{"formula": "CoFeSi4", "sg": "R-3m", "xc": "SevenNet-l3i5 (machine-learned potential)", "isotropic shear modulus μ (Hill approximation) [GPa]": 18.05, "Young's modulus E in the Hill approximation [GPa]": 52.36, "elastic stiffness c11 [GPa]": 203.6, "elastic stiffness c12 [GPa]": 162.7, "elastic stiffness c13 [GPa]": 153.2, "elastic stiffness c33 [GPa]": 227.4}